At the r²SCAN with HSE06 band edges level, platinum at the zinc position (PtZn) in indium gallium zinc oxide [R3m, no. 160] (in the growth that favours it most, with chemical potentials relative to the elements of 0 eV for Pt and -2.03 eV for Zn) (remark: the defect may not keep this charge in a larger cell; an unsure finite-size correction; not checked against measurements) shows a formation energy with Fermi level at valence band top (charge +4) of -1.31 eV. According to transition-state theory on optB88-vdW//r²SCAN+rVV10, tricarbonyl(trimethylenemethane)ruthenium adsorbed on a full inhibitor layer of (dimethylamino)trimethylsilane (bound by SiMe3(NMe2) + H* → SiC3H9* + C2H7N; 2.7 per nm²), less one molecule per cell, on Mo native oxide, modeled as a-MoO3 with 4.1 OH/nm² (1.46 nm² cell) (remark: not checked against measurements; a structure isn't fully relaxed; one patch of a glass that a learned potential made; with estimated vibrations) has a Arrhenius activation energy of molecular desorption (250 °C) of 1.02 eV, a log10 of the rate constant of molecular desorption in s⁻¹ (150 °C) of 5.4, a log10 of the rate constant of molecular desorption in s⁻¹ (250 °C) of 7.7 and a log10 of the rate constant of molecular desorption in s⁻¹ (350 °C) of 9.3. According to DFT (PBEsol), zinc blende GaN with Si on 18.8% of the cation sites and compensating vacancies on 6.25% of the cation sites (stress-free, one quasi-random Ga36Si9N48 cell) (remark: not checked against measurements) has an energy relative to the wurtzite phase of 30.6 meV per formula unit. At the rev-vdW-DF2//r²SCAN+rVV10 level, the reaction Br(g) → Br(surface) on Br-adsorbed RuAl(110) (θ = 1.0 Br/nm², initially adsorbate-free surface) (1.00 nm² cell) (remark: r2SCAN+rVV10 missed its lab check; r2SCAN+rVV10's magnetism here may be an artefact) shows a mean reaction energy (from zero up to this coverage) of -3.40 eV. At the B2GP-PLYP-D3(BJ)//ωB97X-D3(BJ) level, the gas-phase dissociative ionization e⁻ + AsH(NHMe)2 → As(NHMe)2 + H⁺ + 2 e⁻ (remark: not checked against measurements) shows a thermochemical threshold energy at 0 K of 16.43 eV. According to r2SCAN meta-GGA, S substituting for Cu at the coincidence interface of Al-terminated θ-CuAl2(001) with O-terminated α-quartz SiO2(0001) (substituting on the most compressed Cu site, one solute atom per 1.08 nm², matched at 3:5 surface cells, rotated by 15°, SiO2 strained by 3.5% and -0.4%) (remark: not checked against measurements; an idealized interface, with no sites tried inside the SiO2; the partner has distorted) has a segregation energy from a substitutional site in bulk CuAl2 (negative if bound) of -0.37 eV. At the scalar-relativistic LDA level, the isolated neutral Na–Re diatomic system (lowest electronic state found, relative to the separate atoms) (remark: not checked against measurements) shows an interaction energy (0.6 Å apart) of 650.3 eV, an interaction energy (0.7 Å apart) of 372.9 eV and an interaction energy (0.8 Å apart) of 227.8 eV. At the r²SCAN+rVV10//rev-vdW-DF2 level, RuO(CH2CHCHCH2) adsorbed on the Ru (10-11) facet (remark: the same calculation in rev-vdW-DF2 missed its lab check) shows a formation energy (against Ru(s), CH4(g), H2O(g) and H2(g)) of 2.67 eV.